First-principles data

Hf3ZrO in Pm-3m, no. 221, N_O, 1 of 8 replaced by r2SCAN meta-GGA → density of states within about 0.4 eV of the Fermi energy 0.690 states/eV per atom
W3Mo in Fm-3m, no. 225, neutral V_W (next to 8 W), supercell of 32 atoms by r2SCAN meta-GGA (remark: doubtful) → density of states within about 0.4 eV of the Fermi energy 0.423 states/eV per atom
PtNi3GeSi3 in R3, no. 146, Pd_Pt, 1 of 4 replaced by DFT (PBEsol) → density of states within about 0.4 eV of the Fermi energy 0.403 states/eV per atom
Nb3TaC3 in Cmcm, no. 63 by MS0 → density of states within about 0.4 eV of the Fermi energy 0.437 states/eV per atom
Nb3Ru4Ga in R-3m, no. 166 by DFT (PBEsol) → density of states within about 0.4 eV of the Fermi energy 0.882 states/eV per atom, VRH shear modulus G 44.25 GPa, Hill Young's modulus EH 125.5 GPa, second-order elastic constant C11 365.6 GPa, second-order elastic constant C12 208.3 GPa, second-order elastic constant C13 190.3 GPa
Pd2Cu3Ga8 in Cmmm, no. 65 by r2SCAN+SOC → density of states within about 0.4 eV of the Fermi energy 0.289 states/eV per atom
HfCoSi in Pnma, no. 62, neutral Co_i, supercell of 24 atoms by DFT-LDA → density of states within about 0.4 eV of the Fermi energy 0.624 states/eV per atom
V3Ag2SbS6 in P31m, Cl substituting for S (3-fold site), 1 in 18 by HSEsol → density of states within about 0.4 eV of the Fermi energy 0.393 states/eV per atom
FeCo4Ni2Pd in Pm, no. 6 by BEEF-vdW → density of states within about 0.4 eV of the Fermi energy 1.057 states/eV per atom, spin polarization near the Fermi level -71.43 %, maximum local spin moment 2.728 Bohr magnetons
Ti16Cu2Ag9 in C2/m, no. 12, long dopant–dopant distance by r2SCAN+D3(BJ)+SOC → density of states within about 0.4 eV of the Fermi energy 0.784 states/eV per atom, pair interaction energy (negative = attractive) 0.072 eV
InB2P2As in P3m1, Ge substituting for As, 1 in 4 by DFT (PBEsol) → density of states within about 0.4 eV of the Fermi energy 0.166 states/eV per atom
kagome KV3Sb5 by r2SCAN+rVV10 → density of states within about 0.4 eV of the Fermi energy 0.568 states/eV per atom
KRuO3 in R-3m, no. 166 by r2SCAN meta-GGA → density of states within about 0.4 eV of the Fermi energy 0.367 states/eV per atom
Sr2CaLaIr in P4/mmm, no. 123, Au_Ir, 1 of 6 replaced by r2SCAN meta-GGA → density of states within about 0.4 eV of the Fermi energy 0.811 states/eV per atom
ScTiNi in P-62m, Nb substituting for Sc, 1 in 9 by HISS → density of states within about 0.4 eV of the Fermi energy 0.416 states/eV per atom
InGa2N2As in Imm2, no. 44, neutral V_As, supercell of 30 atoms by HISS → density of states within about 0.4 eV of the Fermi energy 0.092 states/eV per atom
Y2CoNi3Ga4 in P-4m2, no. 115, neutral V_Ni (4-fold site), supercell of 30 atoms by DFT (PBEsol) → density of states within about 0.4 eV of the Fermi energy 0.700 states/eV per atom
Mg15CdRh8 in Imm2, no. 44 by HSE06 hybrid DFT → density of states within about 0.4 eV of the Fermi energy 0.280 states/eV per atom
Sc4SeS2 in R-3m, no. 166 by v2-sregTM → density of states within about 0.4 eV of the Fermi energy 0.630 states/eV per atom
AlB3N3As in Pm, no. 6, neutral V_N (site 2 of 3), supercell of 32 atoms by HSE06 hybrid DFT → density of states within about 0.4 eV of the Fermi energy 0.083 states/eV per atom
WNi7 in P-6m2, no. 187, Pd_Ni (site 3 of 3), 1 of 21 replaced by r2SCAN+rVV10 → density of states within about 0.4 eV of the Fermi energy 1.198 states/eV per atom
Hf6InN in R-3 by r2SCAN meta-GGA → density of states within about 0.4 eV of the Fermi energy 0.712 states/eV per atom
MgPd2Ga in P4/mmm, no. 123 by DFT (PBEsol) → density of states within about 0.4 eV of the Fermi energy 0.402 states/eV per atom
Nb2CN in Cmc21, As substituting for N, 1 in 8 by DFT (PBEsol) → density of states within about 0.4 eV of the Fermi energy 0.533 states/eV per atom